{"formula": "Y2Pd2In", "sg": "P4/mbm", "case": "r2SCAN structure", "xc": "r2SCAN + spin-orbit coupling + Boltzmann transport with a constant mean free path", "remark": "not checked against measurements", "transverse orbital magnetoresistance Δρ/ρ (averaged over three axes, with field times mean free path at 100 T nm) [%]": 4.4, "transverse orbital magnetoresistance Δρ/ρ (averaged over three axes, with field times mean free path at 1000 T nm) [%]": 92, "longitudinal orbital magnetoresistance Δρ/ρ (averaged over three axes, with field times mean free path at 100 T nm) [%]": 0.90, "longitudinal orbital magnetoresistance Δρ/ρ (averaged over three axes, with field times mean free path at 1000 T nm) [%]": 10}
{"formula": "C", "sg": "Fd-3m", "case": "H_i-Al_C associate, minimum-energy configuration at every charge state", "xc": "DD-r2SCAN", "remark": "the pair may not be bound", "lowest principal value of the elastic dipole (positive if it expands the crystal) (charge -2, Fermi level at the valence band top) [eV]": 31.0, "middle principal value of the elastic dipole (positive if it expands the crystal) (charge -2, Fermi level at the valence band top) [eV]": 35.3, "highest principal value of the elastic dipole (positive if it expands the crystal) (charge -2, Fermi level at the valence band top) [eV]": 72.6}
{"formula": "rock-salt LuTe", "sg": "Fm-3m", "case": "r2SCAN structure", "xc": "LAK + Boltzmann transport with a constant mean free path", "remark": "the same calculation in r2SCAN missed its lab check; without dispersion, so weakly bound layers or chains may lie too far apart; the lattice has imaginary phonons at 295 K in one or more functionals", "ordinary weak-field Hall coefficient at 295 K (negative if electron-like) [×10⁻¹⁰ m³/C]": -2.70}
{"formula": "one Pd adatom on defective free-standing monolayer 1T-PtSe2 (one Pt vacancy)", "xc": "rev-vdW-DF2 on r2SCAN+rVV10 geometries", "remark": "the same calculation in r2SCAN+rVV10 missed its lab check; may not be converged; the highest hop lies on one face, not in the crossing", "energy relative to the free atom (at the transition state for passing through) [eV]": -2.31, "energy relative to an adatom on the pristine sheet (at the transition state for passing through) [eV]": 0.12}
{"formula": "adsorbed MoF6 on bare Ir(111)", "case": "non-dissociative adsorption, θ = 0.98 nm⁻²", "xc": "vdW-DF2", "remark": "partly dissociated, with a bond stretched by over 18%", "shortest bond from adsorbate Mo to surface Ir [Å]": 2.43}
{"formula": "In-Ga-Zn oxide (amorphous, 3:1:1 metal atomic ratio)", "case": "O atom (neighbours Ga at 1.83 Å (which has 4 O), Zn at 2.02 Å (4 O), In at 2.22 Å (5 O), In at 2.41 Å (6 O); 3.08 Å from the defect) at an O vacancy (charge +2; the missing O was bonded to 2 In, 1 Ga and 1 Zn; nearest metals Zn at 2.1 Å, In at 2.5 Å, In at 2.5 Å, Ga at 2.7 Å and In at 3.5 Å), broadened by 1 eV, energy scale aligned to the experimental peak of ZnO", "xc": "LAK with a full core hole on r2SCAN geometries", "remark": "such values missed their lab check; a learned potential made the glass; includes a lasting rearrangement of the glass", "onset of the O K-edge absorption (where the cross-section reaches 0.25 Mb) [eV]": 532.07, "centroid of the O K-edge absorption (over 528 to 548 eV) [eV]": 538.35, "peak energy of the O K-edge absorption (1st of 2 peaks) [eV]": 534.7, "peak energy of the O K-edge absorption (2nd of 2 peaks) [eV]": 541.8}
{"formula": "wurtzite AlN", "case": "O hopping between interstitial positions, path: the lowest for long-range travel, charge 0", "xc": "HSE06 hybrid DFT", "remark": "not checked against measurements", "lowest principal value of the saddle's elastic dipole less the ground state's orientation average (positive if it expands the crystal) [eV]": -7.4, "middle principal value of the saddle's elastic dipole less the ground state's orientation average (positive if it expands the crystal) [eV]": 2.0, "highest principal value of the saddle's elastic dipole less the ground state's orientation average (positive if it expands the crystal) [eV]": 7.6}
{"formula": "reaction H2* → 2 H* on Ru(0001) precovered with 2.9 tmm per nm²", "case": "1.02 nm² cell, tmm: trimethylenemethane", "xc": "harmonic transition-state theory on rev-vdW-DF2", "remark": "this method missed its lab check on clean surfaces' barriers; an adsorbed state may be short-lived", "log10 of the forward rate constant in s⁻¹ (200 °C)": 13.0, "log10 of the forward rate constant in s⁻¹ (300 °C)": 13.1, "log10 of the forward rate constant in s⁻¹ (400 °C)": 13.1}
{"formula": "the reaction AlH2I* → AlHI* + H* on Al/Rh-terminated RhAl(110)", "xc": "r2SCAN+rVV10//rev-vdW-DF2", "remark": "the same calculation in rev-vdW-DF2 missed its lab check", "energy of the transition state relative to the gas-phase reactant [eV]": -3.68}
{"formula": "perovskite BaTiO3:Sn (7 Sn_Ti per 8 f.u.)", "case": "one quasi-random cell, stress-free, space group Pm-3m, pseudocubic axes a ≤ b ≤ c", "xc": "DFT (PBEsol)", "remark": "the same calculation in PBEsol on the r2SCAN+rVV10 structure missed its lab check; its symmetry isn't settled", "optical permittivity along a": 4.97, "optical permittivity along b": 4.97, "optical permittivity along c": 4.97}
{"formula": "gaseous InOF⁻", "case": "doublet, anion of: fluorooxoindium", "xc": "ωB97X-D3(BJ)", "In-O distance [Å]": 1.964, "In-F distance [Å]": 2.073, "F-In-O angle [degrees]": 118}
{"formula": "SiC", "sg": "P63mc", "case": "double Shockley stacking fault (6,2) on (0001), 4H polytype, Zhdanov numbers counted towards the Si face, under 3% tensile strain along the plane's normal, counting the work against that constant stress, repeated every 52 Å", "xc": "r2SCAN meta-GGA", "remark": "not checked against measurements", "computed band gap narrowing [eV]": 0.543, "valence band edge relative to the perfect crystal's [eV]": 0.025, "conduction band edge relative to the perfect crystal's [eV]": -0.518}
{"formula": "molybdenum incorporated at one Al lattice site 4.7 Å beneath the Al-terminated (001) surface of CuAl2 (θ)", "xc": "BEEF-vdW on rescaled rev-vdW-DF2 geometries", "remark": "the same calculation in rev-vdW-DF2 missed its lab check on pure metals", "substitution energy (Mo taken from solid Mo, Al returned to solid Al) [eV]": 0.62}
{"formula": "MoOCl3(ads) → MoOCl2(ads) + Cl(ads) on Si-terminated tetragonal MoSi2(112)", "xc": "r2SCAN+rVV10//rev-vdW-DF2", "remark": "this method puts whole depositions too far uphill", "reaction energy (each species adsorbed separately) [eV]": -1.12}
{"formula": "C-type O3Sc2", "case": "H_i, in the lowest-energy configuration along its migration path", "xc": "HSE06 hybrid DFT", "remark": "not checked against measurements", "relaxation volume (charge +1, Fermi level at the valence band top) [Å³]": 2.6, "relaxation volume (charge +1, Fermi level at the conduction band bottom) [Å³]": 3.9}
{"formula": "gas-phase dissociative electron attachment e⁻ + ZnMe(NEt2) → Zn(NEt2) + CH3⁻", "xc": "ωB97M-V//ωB97X-D3(BJ)", "remark": "not checked against measurements", "thermochemical threshold energy at 0 K [eV]": 3.26}
{"formula": "ionizing collision of an electron with a free VO2Br molecule producing VOBr + O⁺ + 2e", "xc": "PBE0-D3(BJ)//ωB97X-D3(BJ)", "remark": "not checked against measurements", "thermochemical threshold energy at 0 K [eV]": 18.85}
{"formula": "amorphous Ga2O3", "case": "Ga atom (with a share of the trapped electrons; neighbours O at 1.92, 2.04 and 2.27 Å; nearest metal Ga at 2.49 Å; 4.92 Å from the defect) at interstitial H (charge -1; as a hydroxyl; nearest metals Ga at 2.3 Å, Ga at 2.5 Å, Ga at 2.6 Å, Ga at 2.9 Å and Ga at 3.2 Å)", "xc": "r2SCAN meta-GGA", "remark": "such values missed their lab check; a learned potential made the glass; metals trap two of the electrons, and in HSE06 such forms are almost never as stable as charge +1; includes a lasting rearrangement of the glass", "quadrupole coupling C_Q of ⁷¹Ga [MHz]": -36.3, "field-gradient asymmetry η": 0.43}
{"formula": "As(CF3)3⁺ → CF3⁺ + As(CF3)2 (gas phase)", "xc": "ωB97M-V//ωB97X-D3(BJ)", "remark": "not checked against measurements", "dissociation energy at 0 K [eV]": 1.10}
{"formula": "CH2C(CH2)N(a) → CH2C(CH)N(a) + H(a) on the Si-terminated (10-12) face of TaSi2", "xc": "r2SCAN+rVV10//rev-vdW-DF2", "remark": "not checked against measurements", "reaction energy (each species adsorbed separately) [eV]": -0.03}
{"formula": "In-Ga-Zn oxide (amorphous, 1:2:1 metal atomic ratio)", "case": "18 Zn atoms, defect-free quenched configuration #4", "xc": "LAK on r2SCAN geometries", "remark": "such values missed their lab check; a learned potential made the glass", "mean size of the quadrupole coupling C_Q of ⁶⁷Zn (over all) [MHz]": 24.6, "mean size of the quadrupole coupling C_Q of ⁶⁷Zn (over the 17 bonded to 4 O) [MHz]": 24.7}
{"formula": "[TeF2(OH)2] in water", "case": "seesaw, S = 0", "xc": "ωB97M-V/SMD//B3LYP-D4 with no outer waters", "HOMO energy [eV]": -11.307, "LUMO energy (may be a diffuse state) [eV]": 0.228, "continuum solvation energy [kJ/mol]": -84.3, "dipole moment [D]": 4.65}
{"formula": "H at an interstitial site of the Σ5 (210)[001] symmetrical tilt boundary in CsCl-structured NiAl", "case": "lowest-energy site, one solute atom per 0.73 nm²", "xc": "r2SCAN meta-GGA", "shortest H-Ni distance from the solute [Å]": 1.61, "shortest H-Al distance from the solute [Å]": 2.21, "Bader charge of the H solute [e]": -0.32, "Voronoi volume of the H solute [Å³]": 7.5}
{"formula": "amorphous SiO2 with 4.1 OH per nm²", "case": "etch step (*O)SiF3 + COF2(g) → *OCOF + SiF4(g) (COF2 breaking the last Si-O back bond; once the site has reacted with 2 HF), at the Si that starts bonded to F at 1.56, F at 1.57, F at 1.57 and O at 1.60 Å, whose 1.60 Å bond breaks, 1.45 nm² cell", "xc": "transition-state theory on rev-vdW-DF2//r2SCAN+rVV10", "remark": "r2SCAN+rVV10 missed its lab check on barriers; one patch of a glass that a learned potential made; one site of one small amorphous model; the surface is metastable, as it has a lower form", "log10 of the rate of crossing the barrier in s⁻¹ (from the gas at 1 Torr, per free site, 25 °C)": -21.1, "log10 of the rate of crossing the barrier in s⁻¹ (from the gas at 1 Torr, per free site, 250 °C)": -12.0, "log10 of the rate of crossing the barrier in s⁻¹ (from the gas at 1 Torr, per free site, 600 °C)": -6.9, "log10 of the rate constant of crossing the barrier in s⁻¹ (from the adsorbed state, 25 °C)": -16.3, "log10 of the rate constant of crossing the barrier in s⁻¹ (from the adsorbed state, 250 °C)": -4.7, "log10 of the rate constant of crossing the barrier in s⁻¹ (from the adsorbed state, 600 °C)": 1.5}